{"compound": "Ag substituting for Al at the Σ5 (210)[001] symmetric tilt grain boundary in L1_2-Al₃Sc", "system": "substituting for Al 2.9 Å from the boundary plane, one solute atom per 1.12 nm²", "method": "r2SCAN", "remark": "not checked against measurements", "solute binding energy relative to a substitutional site in bulk Al₃Sc, negative if bound [eV]": -0.19}